Calculated properties

With r2SCAN+rVV10, we obtain for the reaction O-H* + HfCpCl3 → O-HfCl3* + CpH (HfCpCl3 = trichloro(cyclopentadienyl)hafnium) on amorphous Al2O3 film surface with an areal OH density of 7.2/nm² (1.11 nm² cell) (remark: one patch of a glass that a learned potential made; other bonds change too; the slab has a lower form) a final-state (FS) bond length of the new Hf–O bond of 2.11 angstrom.
With r2SCAN+rVV10//rev-vdW-DF2, we obtain for SiHCl3* → SiHCl2* + Cl* on C49 TiSi2(021) (Si-terminated, a < c < b setting) (remark: not checked against measurements) a reaction energy for separately adsorbed reactants and products of -1.36 eV.
With DD-RSH-CAM, we obtain for a Pt substitutional on Ga (PtGa) in alpha-Ga2O3 (remark: spin-orbit coupling matters here, and is left out; less sure for a partly filled d or f shell; a lower state may be missing; the host's gap may be too wide) a (+2/+1) level relative to the valence band maximum of 1.22 eV, a (+2/+1) level's depth below the conduction band minimum of 4.69 eV, a (+1/0) level relative to the valence band maximum of 4.50 eV, a donor ionization energy (+1/0) of 1.40 eV, an acceptor ionization energy (0/-1) of 5.33 eV and a (0/-1) level's depth below the conduction band minimum of 0.57 eV.
With PBEsol on HSE06 geometries, we obtain for a vacancy of Ga next to a vacancy of O in InGaZnO4 (P2/m) (Ga and Zn ordered in rows, charge 0, spin 1/2, on the O site with 2 Ga and 2 Zn at a mean 1.99 Å, about C1 symmetry, nucleus: Zn with 4 O at 1.91 to 2.00 Å, 2.34 Å from the atom with the most spin) a ⁶⁷Zn quadrupolar coupling constant CQ of -13.8 MHz and an integrated spin magnetization in the atom's Voronoi volume of 0.041 electrons.
Calculations on a Fe substitutional on In (FeIn) in bixbyite In2O3 (Ia-3) (charge 0, spin 5/2, on the In site with 6 O at a mean 2.19 Å, about C2 symmetry, nucleus: Fe with 6 O at 2.02 to 2.16 Å, part of the defect and with the most spin) with PBEsol on HSE06 geometries (remark: transition-metal guests' couplings missed their lab check; the orbital term is left out, and may be large) yield an isotropic hyperfine constant a of iron-57 of -16.0 MHz and a ⁵⁷Fe dipolar hyperfine parameter A_dip (A∥ = A_iso + 2A_dip) of -0.07 MHz.
Calculations on a Ga atom (bonded to 4 O; 3.72 Å from the defect) at an O vacancy holding one H (charge +1; as H on metal; the missing O was bonded to 3 In and 1 Ga; nearest metals Ga at 1.8 Å, In at 2.3 Å, In at 2.4 Å, Ga at 3.2 Å and In at 3.3 Å) in amorphous In-Ga mixed oxide with a molar In-to-Ga ratio of 1:1 with r2SCAN (remark: such values missed their lab check; a learned potential made the glass) yield a C_Q(⁷¹Ga) of 9.5 MHz and an EFG asymmetry parameter η of 0.63.
Calculations on HfO2 with the monoclinic P21/c structure and dual cation substitution by Gd (6.25%) and Nb (6.25%) (stress-free, one quasi-random Hf28Gd2Nb2O64 cell) with HSE06 yield a mean static dielectric constant at fixed strain of 18.3, a smallest principal component of the clamped static dielectric tensor of 15.0, an intermediate principal static dielectric constant at constant strain of 19.0 and a largest principal static relative permittivity ε^S of 20.8.
With r2SCAN, we obtain for diffusion of interstitial Pd in alpha-quartz SiO2 (path: the lowest for long-range travel along one line, charge +1) (remark: a rival form or path lies close; not checked against measurements) a migration volume (positive if pressure raises the barrier) of 5.5 Å³.
With ωB97M-V/SMD//B3LYP-D4 with no outer waters, we obtain for [SbF(OH)2(H2O)]⁰(aq) (seesaw, singlet) a Wiberg index for the antimony–fluorine bond of 0.50, a WBI of the Sb–O(hydroxide) bond of 0.70 and a Sb–O(water) Wiberg bond order of 0.16.
Calculations on Mn on Si's site in diamond cubic Si (Fd-3m) (charge -1, spin 2, about Cs symmetry) with PBEsol on HSE06 geometries (remark: may be spin-contaminated) yield a summed spin population Σρ(Mn) of 3.67 electrons and a summed spin population Σρ(Si) of 0.33 electrons.
With one-shot HSE06 on r2SCAN+rVV10 orbitals and geometries, we obtain for a free-standing (011) film of 8 cation layers cut from polar orthorhombic (Pca21) HfO2 (polar axis c, with 2 × (F⁻ added on the positive face and O replaced by F on the negative face) per 37 Å² cell) (remark: this method missed its lab check; it may have no barrier to the lower form; only metastable; the k-mesh can miss a band edge) an ionization energy (IE) from the bulk VBM at the face with positive polarization charge of 7.05 eV and an ionization energy (IE) from the bulk VBM at the face with negative polarization charge of 6.69 eV.
Calculations on Ru on Si's site in 4H-SiC (P63mc) (4H polytype, charge 0, on the Si site with 4 C at 1.89 to 1.90 Å, atom: Si with 4 C at 1.88 to 1.89 Å, 3.1 Å from the defect) with HSE06 ΔSCF on r2SCAN geometries (remark: such values missed their lab check; the frozen core may make Si's shifts 10 to 20% too large) yield a silicon 2p core-electron binding energy minus its value at the same site in the defect-free lattice of -0.11 eV and a Si 2p binding energy minus its site-averaged value in the defect-free lattice of -0.10 eV.
With BEEF-vdW on rescaled rev-vdW-DF2 geometries, we obtain for inward B diffusion at stepped Mo(321) (1.8 B atoms/nm², from its most stable site up to 2.15 Å deep to that 2.15 to 4.3 Å deep) (remark: not checked against measurements) an overall energy barrier without zero-point correction of 1.87 eV.
Calculations on gaseous hfac (name: the neutral radical of the hexafluoroacetylacetonato ligand) with B2GP-PLYP-D3(BJ)//ωB97X-D3(BJ) (remark: not checked against measurements) yield a vertical ionisation energy (VIE) of 11.45 eV and a vertical electron affinity of 3.85 eV.
Calculations on a P substitutional on O (PO) in hafnon (HfSiO4) with DD-RSH-CAM yield a nearest-neighbour P–Si distance, charge state -1 of 2.00 angstrom and a magnitude of the P displacement from its lattice site for defect charge -1 of 0.42 angstrom.
With CCSD(T)//ωB97X-D3(BJ), we obtain for the gas-phase dissociative ionization e⁻ + AlCl2(NEtMe) → AlCl(NEtMe) + Cl⁺ + 2 e⁻ (remark: not checked against measurements) an Eth (thermochemical, 0 K) of 18.02 eV.
Calculations on gaseous Zr(vinyl)(OMe)3 (name: trimethoxo(vinyl)zirconium) with ωB97M-V//ωB97X-D3(BJ) (remark: not checked against measurements) yield a vertical ionisation energy (VIE) of 9.07 eV and an adiabatic ionization potential of 8.02 eV.
Calculations on vacancy-compensated Ni-doped Pca2₁ HfO2, Ni on 6.25% of cation sites and vacancies on 3.12% of O sites (stress-free, one quasi-random Hf30Ni2O62 cell) with PBEsol (remark: not checked against measurements) yield a calculated electronic band gap (counting any defect levels) of 0.9 eV.
Calculations on MoO2Cl2 adsorbed on a full inhibitor layer of butanethiol (bound by BuSH + OH* → C4H9S* + H2O; 2.7 per nm²), less one molecule per cell, on amorphous TiO2 film surface with an areal OH density of 4.1/nm² (1.46 nm² cell) with r2SCAN+rVV10 (remark: not checked against measurements; includes a rearrangement of the surface; one patch of a glass that a learned potential made) yield a molecular E_ads, negative for exothermic adsorption of -1.53 eV.
With HSE06 on r2SCAN geometries, we obtain for a Zn atom (bonded to 4 O at 1.95 to 2.03 Å) in a-In–Ga–Zn–O with cation ratio In:Ga:Zn = 1:1:4 (defect-free, quenched sample 1) (remark: such values missed their lab check; a learned potential made the glass; the sign means little, as η is near 1) an electric quadrupole interaction constant C_Q(⁶⁷Zn) of -16.8 MHz.
Calculations on the aqueous equilibrium [MoOF5]⁻ + HF ⇌ [MoF6(OH)]⁻ with ωB97M-V/SMD//B3LYP-D4 with no outer waters (remark: not checked against measurements, and ωB97M-V/SMD's mean absolute error on binding constants is 8.1 log units) yield a decimal logarithm of the equilibrium constant K at 25 °C of -19.7 and a ΔG° of reaction at 25 °C of 112.2 kJ mol⁻¹.
Calculations on the gas-phase ligand exchange SiCl(CH3)3 + AlH3 → SiHCl(CH3)2 + AlH2(CH3) with PW6B95-D3(BJ)//ωB97X-D3(BJ) (remark: not checked against measurements) yield a ΔH‡(298 K) relative to separated reactants on the singlet surface of 81.4 kJ mol⁻¹.
With ωB97M-V//ωB97X-D3(BJ), we obtain for the gas-phase reaction e + MoH2F3 → MoH2F2⁺ + F + 2e with rearrangement of the fragment ion (remark: not checked against measurements) an Eth (thermochemical, 0 K) of 13.19 eV.
Calculations on Ni2ZrAl (Fm-3m) (r2SCAN structure) with r2SCAN + spin-orbit coupling (remark: the lattice has imaginary phonons at 295 K in one or more functionals) yield a vF (Fermi-surface average) of 3.95 ×10⁵ m/s.